crystal; space group; functional; mean density of states in a window of roughly ±0.2 eV centred on EF [states/eV per atom]
rhombohedral P4Te3; R-3m, #166; WC; 0.187